DFT results

Q: What does PBEsol on HSE06 geometries give for an O vacancy (charge 0; 1.9 Å into the amorphous ZrO2 from the interface; nearest its centre are Zr at 2.0 Å, Zr at 2.1 Å and Zr at 2.2 Å) in a stack of amorphous ZrO2/amorphous Al2O3 heterostructure (remark: atoms' shifts narrowly missed their lab check; one small model of the interface)?
A: The initial-state Zr 3d binding-energy shift caused by the defect (one atom 2.0 Å from the defect's centre) is 0.13 eV, the initial-state Zr 3d binding-energy shift caused by the defect (one atom 2.1 Å from the defect's centre) is -0.36 eV, the initial-state Zr 3d binding-energy shift caused by the defect (one atom 2.2 Å from the defect's centre) is -0.36 eV, the initial-state O 1s binding-energy shift caused by the defect (one atom 2.5 Å from the defect's centre, the lower in value of 2 sorts there) is 0.06 eV, the initial-state O 1s binding-energy shift caused by the defect (one atom 2.5 Å from the defect's centre, the higher in value of 2 sorts there) is 0.17 eV and the initial-state O 1s binding-energy shift caused by the defect (one atom 2.7 Å from the defect's centre) is 0.11 eV.